Computed values

r2SCAN+rVV10 on rescaled PBEsol geometries gives the solute Ag on the (111) surface of Co (Fm-3m) (unreconstructed, with the B step (close-packed, with a triangular microfacet), on the vicinal (332) surface with terraces 11.3 Å wide, one Ag per 7.3 Å of step, relative to Ag in place of a top-layer Co atom in the terrace's middle) (remark: not checked against measurements) a site energy (in place of a step-edge Co atom) of -0.63 eV, a site energy (in place of a top-layer Co atom at the step's foot) of 0.78 eV, a site energy (attached to the step as an adatom, with the extra Co atom at the bulk's energy) of -0.56 eV and a site energy (as an adatom on the terrace, with the extra Co atom at the bulk's energy) of -0.14 eV.
RPBE on rescaled PBEsol geometries predicts that the cobalt impurity atom on the (111) facet of Cu (Fm-3m, cubic) (stepped (557) surface, unreconstructed, close-packed {100}-faceted steps, 12.4 Å terraces, Co spacing 7.6 Å along the step, referenced to substitutional Co on a mid-terrace top-layer Cu site) (remark: not checked against measurements) has a site energy (in place of a step-edge Cu atom) of 0.16 eV and a site energy (in place of a top-layer Cu atom at the step's foot) of -0.05 eV.
HSE06 on r2SCAN geometries (VASP) gives O on Si's site at the I3 (T2) stacking fault on (0001) in Si (P63/mmc) (charge 0, relative to its site in the bulk) (remark: not checked against measurements) a site energy (1.2 Å from the fault's middle, in hexagonal stacking) of 0.020 eV and a site energy (2.0 Å from the fault's middle, in cubic stacking) of 0.000 eV.
RPBE on rescaled r2SCAN geometries (VASP) predicts that Zn_Ag at the (111) CTB in Ag (Fm-3m, cubic) (relative to the bulk site) (remark: not checked against measurements) has a site energy (0.0 Å from the fault's middle, in hexagonal stacking) of -0.009 eV and a site energy (2.4 Å from the fault's middle, in cubic stacking) of 0.000 eV.